| Formula | Space group | Case | Functional | Remark | Result | expt. |
|---|---|---|---|---|---|---|
| At2Br | - | I substituting for Br in a sheet, 1 in 12 | r2SCAN+D4 | doubtful | conduction band minimum below the vacuum level 4.81 eV | - |
| GeSb₂Te₄ | Pbam | two-dimensional structure, 1-layer | HSE06 | - | calculated Eg 0.74 eV | - |
| MnZnGa4O8 | F-43m | - | r2SCAN0 | - | largest on-site spin moment 4.558 μ_B | - |
| face-centered cubic Ni | - | - | LDA | - | magnetization M 0.60 μB/atom | saturation moment per atom = 0.6 μB (bulk) |
| AgC₄N₃ | Ima2 | Hf incorporated on the Ag sublattice (HfAg), 1 in every 4 substituted | rVV10 | - | average of the 3 shortest interatomic distances from the doping site 2.204 Å; volumetric strain based on volume per atom 5.306 % | - |
| Co₄PtNi₄ intermetallic | I4/mmm | - | EAM (force field) | - | softest optical mode frequency at q = 0 (negative if unstable) 122.0 1/cm | - |
| MgPb₄S₄Se | Imm2 | (100) face, d_slab = 6.1 Å | PBEsol | - | surface energy 0.73 J m⁻² | - |
| CrAl | P4/nmm | (101) surface, 10.6 Å film | LDA | - | mean density of states in a window of roughly ±0.2 eV centred on EF 0.710 states/eV per atom | - |